[optB86b-vdW on r2SCAN geometries] Ti2AlC (space group P63/mmc), Bi migration by the vacancy mechanism, on Al's site, paired with a vacancy of Al (remark: the same calculation in r2SCAN missed its lab check): diffusion activation energy at constant vacancy concentration = 0.57 eV
[PBEsol on r2SCAN geometries] Ta2AlC (space group P63/mmc), vacancy-mediated migration of silver, on Al's site, paired with a vacancy of Al (remark: the same calculation in r2SCAN missed its lab check): diffusion activation energy at constant vacancy concentration = 0.79 eV
[DFT-r2SCAN] ruthenium monosilicide (RuSi) (space group Pm-3m), vacancy-mediated migration of silver, on Si's site, paired with a vacancy of Si (remark: this method missed its lab check; may not be converged with the cell's size): diffusion activation energy at constant vacancy concentration = 2.70 eV
[DFT-r2SCAN] tantalum diboride (TaB2) (space group P6/mmm), vacancy-mediated migration of beryllium, on Ta's site, paired with a vacancy of Ta (remark: this method missed its lab check; the ideal crystal is unstable in this method): diffusion activation energy at constant vacancy concentration = 4.88 eV
[RPBE on r2SCAN geometries] nickel monoaluminide (NiAl) (space group Pm-3m), vacancy-mediated migration of vanadium, on Ni's site, paired with a vacancy of Ni (remark: the same calculation in r2SCAN missed its lab check; an upper bound): diffusion activation energy at constant vacancy concentration = 2.38 eV
[optB86b-vdW on r2SCAN geometries] zirconium carbide (ZrC) (space group Fm-3m), vacancy-mediated migration of bismuth, on C's site, paired with a vacancy of C (remark: the same calculation in r2SCAN missed its lab check): diffusion activation energy at constant vacancy concentration = 3.40 eV
[RPBE on r2SCAN geometries] tantalum disilicide (TaSi2) (space group P6222), vacancy-mediated migration of cadmium, on Si's site, paired with a vacancy of Si (remark: the same calculation in r2SCAN missed its lab check): diffusion activation energy at constant vacancy concentration = 0.79 eV
[optB86b-vdW on r2SCAN geometries] MoP (space group P-6m2), Fe migration by the vacancy mechanism, on Mo's site, paired with a vacancy of Mo (remark: the same calculation in r2SCAN missed its lab check): diffusion activation energy at constant vacancy concentration = 3.71 eV
[DFT-r2SCAN] iridium oxide (IrO2) (space group P42/mnm), vacancy-mediated migration of iron, on Ir's site, paired with a vacancy of Ir (remark: this method missed its lab check; a saddle isn't fully relaxed; a lower path may be missing): diffusion activation energy at constant vacancy concentration = 4.91 eV
[PBEsol on r2SCAN geometries] rhodium aluminide (RhAl) (space group Pm-3m), vacancy-mediated migration of vanadium, on Rh's site, paired with a vacancy of Rh (remark: the same calculation in r2SCAN missed its lab check; an upper bound): diffusion activation energy at constant vacancy concentration = 3.49 eV
[PBEsol on r2SCAN geometries] HfC (space group Fm-3m), Cd migration by the vacancy mechanism, on Hf's site, paired with a vacancy of Hf (remark: the same calculation in r2SCAN missed its lab check; a lower resting form isn't counted; a lower path may be missing): diffusion activation energy at constant vacancy concentration = 1.44 eV
[optB86b-vdW on r2SCAN geometries] Ni2Al3 (space group P-3m1), vacancy-mediated migration of beryllium, on Ni's site, paired with a vacancy of Ni (remark: the same calculation in r2SCAN missed its lab check; the whole cell distorts, so it may depend on the cell's size; an upper bound): diffusion activation energy at constant vacancy concentration = 2.38 eV
[DFT-r2SCAN] zirconium nitride (ZrN) (space group Fm-3m), vacancy-mediated migration of bismuth, on Zr's site, paired with a vacancy of Zr (remark: this method missed its lab check): diffusion activation energy at constant vacancy concentration = 3.93 eV
[optB86b-vdW on r2SCAN geometries] HfB2 (space group P6/mmm), Ni migration by the vacancy mechanism, on Hf's site, paired with a vacancy of Hf (remark: the same calculation in r2SCAN missed its lab check; may not be converged with the cell's size; a lower path may be missing): diffusion activation energy at constant vacancy concentration = 4.47 eV
[PBEsol on r2SCAN geometries] dinickel silicide (Ni2Si) (space group Pnma), vacancy-mediated migration of cobalt, on Ni's site, paired with a vacancy of Ni, axes b < a < c (remark: the same calculation in r2SCAN missed its lab check): diffusion activation energy at constant vacancy concentration = 1.37 eV
[DFT-r2SCAN] TiSi (space group Pnma), Re migration by the vacancy mechanism, on Ti's site, paired with a vacancy of Ti, axes b < c < a (remark: this method missed its lab check): diffusion activation energy at constant vacancy concentration = 3.09 eV
[PBEsol on r2SCAN geometries] ScAl (space group Pm-3m), vacancy-mediated migration of tungsten, on Al's site, paired with a vacancy of Al (remark: the same calculation in r2SCAN missed its lab check; the whole cell distorts, so it may depend on the cell's size; an upper bound): diffusion activation energy at constant vacancy concentration = 2.98 eV